Calculated properties

formula; case; method; remark; result
gallium phosphide (GaP); gallium-on-phosphorus antisite (Ga_{P}), net spin 3 μB at charge +1 and 2 μB at charge 0; DD-r2SCAN; "the spin is unsure; from an extrapolated curve; such barriers missed their lab check, and real ones can be far lower"; classical barrier for electron capture at charge state +1 (configuration-coordinate diagram) 1.58 eV
protonolysis channel of the gas-phase WBr5 + (CH3)3CNH2 reaction leading to W((CH3)3CNH)Br4 + HBr; -; ωB97X-D3(BJ); -; "Δ_rS(298 K, 1 bar) -25.7 J/(mol K); reaction zero-point energy change ΔE_ZPE -13.1 kJ/mol"
amorphous Ga-Zn-O with Ga:Zn = 2:1; "Ga atom (neighbours O at 1.86, 1.87, 1.90 and 1.91 Å; nearest metal Ga at 2.87 Å; 2.28 Å from the defect) at an O vacancy (charge +2; the missing O was bonded to 2 Ga and 1 Zn; nearest metals Ga at 2.0 Å, Ga at 2.3 Å, Zn at 2.5 Å, Ga at 3.1 Å and Ga at 3.4 Å)"; LAK ΔSCF on r2SCAN geometries; "not checked against measurements; a learned potential made the glass; includes a lasting rearrangement of the glass; without the cell's charged background, about 0.2 eV higher per unit of positive charge"; Ga 2p chemical shift in binding energy, referenced to the average of all Ga sites in the defect-free film 0.90 eV
added sulfur atom in amorphous TiSi; mean over cells, most stable site half filled in equilibrium with ideal triplet S2 gas; PBEsol on rescaled r2SCAN geometries; "not checked against measurements; a site's energy may be too low, if the glass itself settled; a most stable site has a host atom moved to another place, and a lower one may have been missed; a learned potential made the glass"; "common logarithm of the gas pressure p (bar) at 25 °C -77.9; common logarithm of the gas pressure p (bar) at 100 °C -60.2; common logarithm of the gas pressure p (bar) at 400 °C -29.0"
polar orthorhombic (Pca21) Hf0.5Zr0.5O2 with Al on 3.12% of the cation sites and P on 3.12% of the cation sites; stress-free, one quasi-random Hf15Zr15AlPO64 cell, uniform polarization reversal with oxygen crossing the cation planes, through Pbcm; r2SCAN+rVV10; -; "V/N_cation at the transition state 32.75 Å^3; calculated band gap E_g (at the transition state) 4.41 eV"
short-circuited TiN(111)/Pca2_1-Hf0.5Zr0.5O2(001)/TiN(111) heterostructure with each electrode terminated by its Ti plane; 8 cation planes thick, ordered alloy, rock-salt TiN strained to fit the film, single domain, polarization counted from cubic fluorite, with Ge in place of all the outermost cations at its top interface, polarized toward the top interface, planes counted from the interface that the polarization points away from; r2SCAN+rVV10; "not checked against measurements; an interface reacted"; "average cation Bader charge in cation layer 1 2.23 e; average cation Bader charge in cation layer 2 2.66 e; average cation Bader charge in cation layer 3 2.67 e; average cation Bader charge in cation layer 4 2.67 e; average cation Bader charge in cation layer 5 2.67 e; average cation Bader charge in cation layer 6 2.67 e"
clean Ge(100)-p(2×2) with buckled dimers; reaction WF6 → WF5* + F* (dissociative adsorption), 1.28 nm² cell; HSE06-D3(BJ)//r2SCAN+rVV10; not checked against measurements; "E_ads of the unreacted molecule (negative = bound) -0.59 eV; ΔE_rxn from the separated reactants to the product -0.75 eV; best-site reaction energy, separated reactants to product (best of the sites found) -0.97 eV"
Ag substituting for one Ni atom in the outermost layer of the ferromagnetic Ni(111) surface; -; BEEF-vdW on rescaled rev-vdW-DF2 geometries; the same calculation in rev-vdW-DF2 missed its lab check on pure metals; "reaction energy for substituting Ag for Ni, consuming solid Ag and forming ferromagnetic solid Ni 0.13 eV; segregation energy ΔE_seg referenced to a like site 4.0 Å beneath the surface (negative values favour this site) -1.10 eV"